Simulation summary

| Compound | Case | Theory | Remark | Initial-state O 1s binding-energy shift (relative to its element's mean in the defect-free film) [eV] | Initial-state O 1s binding-energy shift (relative to the same atom without the defect) [eV] |
|---|---|---|---|---|---|
| a-InGaZnO<sub>4</sub> (cooling rate 3 K/ps) | O atom (of a hydroxyl; neighbours Ga at 1.94 Å (which has 4 O), In at 2.29 Å (5 O), In at 2.59 Å (6 O); H at 0.976 Å; 0.98 Å from the defect) at an O vacancy holding two H (charge +2; as one H on metal and a hydroxyl; the missing O was bonded to 2 In, 1 Ga and 1 Zn; nearest metals Ga at 1.9 Å, Zn at 2.1 Å, In at 2.3 Å, In at 2.5 Å and Zn at 3.3 Å) | r2SCAN | not checked against measurements; a learned potential made the glass; without the cell's charged background, about 0.2 eV higher per unit of positive charge; with the core hole its sign may differ | 1.29 | 1.45 |